First-principles data

Compound  Space group  Method  Remark  Mixing energy relative to AgBiOS and AgSbOS in the P4/nmm structure [meV atom⁻¹]
Ag2BiSbO2S2  No. 74  r2SCAN+D3(BJ)  doubtful: the cell and its end members may not have kept one structure  -16.39
Ag4Bi3SbO4S4  I4mm  OFR2  doubtful: it includes the strain energy of another functional's geometry  -7.196